Computed values

the elementary step (CH₃)₂NNH₂* → CH₃N(CH₂)NH₂* + H* over Ru(0001) in the presence of 1.3 adsorbed PhEt molecules per nm² (1.59 nm² cell, PhEt: ethylbenzene) was studied in harmonic transition-state theory on optB88-vdW//rev-vdW-DF2 (remark: the same calculation in rev-vdW-DF2 missed its lab check on clean surfaces' barriers; any barrier to entering the layer is left out; may be too fast, as any rise to the separated fragments isn't counted), where its log10 of the reactive sticking coefficient at 300 °C, neglecting site blocking by the layer equals -0.1.
An O atom (bonded to 2 In, 1 Ga and 1 Zn; to 2 In and 1 Ga without the defect; 2.81 Å from the defect) at an O vacancy with one H 6.8 Å away (charge +1; as H on metal; the missing O was bonded to 2 In, 1 Ga and 1 Zn; the metals nearest to the vacant site are Zn at 1.9 Å, In at 1.9 Å, Ga at 2.3 Å, In at 2.5 Å and In at 3.4 Å) in a-InGaZnO (In:Ga:Zn = 3:2:1) was studied in r2SCAN meta-GGA (remark: such values missed their lab check; a learned potential made the glass; includes a lasting rearrangement of the glass), where its C_Q (e²qQ/h) of ¹⁷O equals -2.92 MHz and its electric field gradient asymmetry parameter equals 0.84.
Within r²SCAN+rVV10 on rescaled PBEsol geometries, a kink in the step along [1-10] on the (110) surface of iridium in No. 225 (from the unreconstructed (10 11 2̄) vicinal surface, kink spacing 10.8 Å, terrace width 10.1 Å) (remark: this method missed its lab check; not converged with the slab's thickness or the k-mesh) is found to have an estimated mean separation of thermally excited kinks (25 °C, independent-kink approximation) of 150000 nm, an estimated mean separation of thermally excited kinks (200 °C, independent-kink approximation) of 870 nm and an estimated mean separation of thermally excited kinks (400 °C, independent-kink approximation) of 65 nm.
a 5-layer stack of InSe in AbbA BccB AbbA CaaC AbbA stacking (stacking sequence read from the bottom up, capital letters denote anions) was studied in HSE06 on r²SCAN+rVV10 geometries (remark: not checked against measurements), where its avg. ESP at layer 2 atoms minus avg. ESP at layer 1 atoms (bottom-up numbering) equals 13.5 mV, its avg. ESP at layer 3 atoms minus avg. ESP at layer 2 atoms (bottom-up numbering) equals 0.9 mV, its avg. ESP at layer 4 atoms minus avg. ESP at layer 3 atoms (bottom-up numbering) equals -1.0 mV and its avg. ESP at layer 5 atoms minus avg. ESP at layer 4 atoms (bottom-up numbering) equals -14.0 mV.